First-principles data

- InGaZnO$_4$ in the amorphous state, O atom (neighbours Zn at 1.89 Å (which has 4 O), Zn at 1.91 Å (4 O), In at 2.11 Å (6 O)), defect-free, quenched sample 4, 1 eV broadening, energy scale calibrated to ZnO's measured peak: r2SCAN with half a core hole (remark: such values missed their lab check; a learned potential made the glass) onset of the O K-edge absorption (where the cross-section reaches 0.25 Mb) 531.36 eV, centroid of the O K-edge absorption (over 528 to 548 eV) 538.41 eV, peak energy of the O K-edge absorption (1st of 4 peaks) 535.7 eV, peak energy of the O K-edge absorption (2nd of 4 peaks) 540.4 eV, peak energy of the O K-edge absorption (3rd of 4 peaks) 543.8 eV, peak energy of the O K-edge absorption (4th of 4 peaks) 547.0 eV
- a-In–Ga–Zn–O with cation ratio In:Ga:Zn = 4:2:3, O atom (of a hydroxyl; neighbours Zn at 1.98 Å (which has 4 O), Zn at 2.05 Å (4 O), Zn at 2.06 Å (4 O); H at 0.989 Å; 0.99 Å from the defect) at interstitial H (charge +1; as a hydroxyl; nearest metals Zn at 2.3 Å, Zn at 2.4 Å, Zn at 2.8 Å, In at 2.9 Å and Zn at 2.9 Å), 1 eV broadening, energy scale calibrated to ZnO's measured peak: r2SCAN with a full core hole (remark: such values missed their lab check; a learned potential made the glass) onset of the O K-edge absorption (where the cross-section reaches 0.25 Mb) 533.95 eV, centroid of the O K-edge absorption (over 528 to 548 eV) 539.61 eV, peak energy of the O K-edge absorption (1st of 2 peaks) 538.9 eV, peak energy of the O K-edge absorption (2nd of 2 peaks) 543.8 eV
- a-In–Ga–Zn–O with cation ratio In:Ga:Zn = 1:1:2, O atom (of a hydroxyl; neighbours Ga at 1.88 Å (which has 4 O), Zn at 2.04 Å (4 O); H at 0.981 Å; 0.98 Å from the defect) at interstitial H (charge +1; as a hydroxyl; nearest metals Ga at 2.3 Å, Zn at 2.4 Å, Ga at 2.7 Å, Zn at 2.9 Å and Ga at 3.6 Å), 1 eV broadening, energy scale calibrated to ZnO's measured peak: LAK with a full core hole on r2SCAN geometries (remark: such values missed their lab check; a learned potential made the glass) onset of the O K-edge absorption (where the cross-section reaches 0.25 Mb) 533.76 eV, centroid of the O K-edge absorption (over 528 to 548 eV) 539.25 eV, peak energy of the O K-edge absorption (1st of 2 peaks) 536.4 eV, peak energy of the O K-edge absorption (2nd of 2 peaks) 539.0 eV
- a-In–Ga–Zn–O with cation ratio In:Ga:Zn = 5:1:6, O atom (neighbours Zn at 1.98 Å (which has 4 O), In at 2.10 Å (6 O), In at 2.15 Å (6 O), In at 2.28 Å (6 O)), defect-free, quenched sample 3, 1 eV broadening, energy scale calibrated to ZnO's measured peak: r2SCAN with a full core hole (remark: such values missed their lab check; a learned potential made the glass) onset of the O K-edge absorption (where the cross-section reaches 0.25 Mb) 531.56 eV, centroid of the O K-edge absorption (over 528 to 548 eV) 538.41 eV, peak energy of the O K-edge absorption (1st of 4 peaks) 533.3 eV, peak energy of the O K-edge absorption (2nd of 4 peaks) 537.1 eV, peak energy of the O K-edge absorption (3rd of 4 peaks) 540.3 eV, peak energy of the O K-edge absorption (4th of 4 peaks) 544.7 eV